Calculated properties

rhombohedral As2FeAlO6 (R3m), O_i^{×}, 40-atom cell, chemical potentials of the pure elements by LDA (remark: doubtful: it includes the strain energy of another functional's geometry) → formation enthalpy -0.20 eV
orthorhombic TaMo (Cmmm) by GGA-PBEsol → DOS within ~0.2 eV of EF 0.670 states/eV per atom, ⟨vF⟩ 6.936 10⁵ m/s
orthorhombic Ga2SbAs (Pmm2), Bi_As (site 2 of 2), substituted fraction x = 1/6 by GGA-PBE → ΔE_sub 0.76 eV
orthorhombic In3PAs2 (C2221), (110) surface, 5.7 Å slab by TPSS → ionisation energy 4.71 eV